At the DFT-r2SCAN level, SrMg5In7 in Imm2 shows a mean Bader basin volume (Sr) of 21.8 Å³, a mean Bader basin volume (Mg) of 8.4 Å³ and a mean Bader basin volume (In) of 37.1 Å³.

At the DFT-r2SCAN level, Ca2Au3Ga2 in Cmcm shows a mean Bader basin volume (Ca) of 14.0 Å³, a mean Bader basin volume (Au) of 29.3 Å³ and a mean Bader basin volume (Ga) of 17.0 Å³.

According to DFT-r2SCAN, BaPd in P63/mmc has a mean Bader basin volume (Ba) of 30.2 Å³ and a mean Bader basin volume (Pd) of 32.1 Å³.

At the DFT-r2SCAN level, K2Be3Se4 in P2/c shows a mean Bader basin volume (K) of 20.9 Å³, a mean Bader basin volume (Be) of 2.4 Å³ and a mean Bader basin volume (Se) of 36.8 Å³.

At the r2SCAN+rVV10 level, C6H24Cl6N3Sb in P-1 shows a mean Bader basin volume (N) of 12.5 Å³, a mean Bader basin volume (H) of 5.3 Å³, a mean Bader basin volume (Sb) of 20.6 Å³, a mean Bader basin volume (C) of 9.3 Å³ and a mean Bader basin volume (Cl) of 32.6 Å³.

At the r2SCAN+rVV10 level, C14H6Cl2CuN2O8 in P-1 shows a mean Bader basin volume (Cu) of 9.1 Å³, a mean Bader basin volume (C) of 9.8 Å³, a mean Bader basin volume (O) of 15.6 Å³, a mean Bader basin volume (N) of 6.9 Å³, a mean Bader basin volume (H) of 6.1 Å³ and a mean Bader basin volume (Cl) of 31.1 Å³.

At the r2SCAN+rVV10 level, C10H10CrO5S in P-1 shows a mean Bader basin volume (Cr) of 7.8 Å³, a mean Bader basin volume (H) of 6.6 Å³, a mean Bader basin volume (C) of 9.9 Å³, a mean Bader basin volume (O) of 19.7 Å³ and a mean Bader basin volume (S) of 23.9 Å³.

At the DFT-r2SCAN level, BaPtZn2 in R-3m shows a mean Bader basin volume (Ba) of 29.7 Å³, a mean Bader basin volume (Pt) of 30.1 Å³ and a mean Bader basin volume (Zn) of 17.7 Å³.